Compound, Symmetry, Method, Remark, Result
hexagonal ScAl₄N₅, P6₃mc, r²SCAN, -, magnetic moment 0.00 μB per atom
monoclinic Ba₃NiAs₂Cl₄, P2₁/m, r2SCAN+rVV10, -, theoretical band gap 0.00 eV
Rb3Bi2(PO4)3, C2/c, HSE, -, theoretical least direct gap 5.25 eV; theoretical band gap with spin-orbit coupling 4.41 eV
orthorhombic TlSmMo₂O₈, Pbcn, HSE, 4f levels left out, theoretical band gap 4.08 eV
trigonal KHf₂N₃, P3̄m1, r²SCAN, -, mean surface energy of the equilibrium shape 1.07 J/m²; share of the equilibrium shape on its main form of face 62 %; flatness of the equilibrium shape 1.55; elongation of the equilibrium shape 1; sphericity of the equilibrium shape 0.83; formation energy of a 5 nm particle -1.476 eV per atom
orthorhombic InVI₃, Cmcm, r2SCAN+U, -, density 5.17 g/cm³; energy above competing phases 42 meV/atom
cubic ThW₂, Fd3̄m, r²SCAN, -, theoretical band gap 0.00 eV
trigonal NiHf₃S₆, P31m, r²SCAN, -, density 6.54 g/cm³; cohesive energy 5.77 eV/atom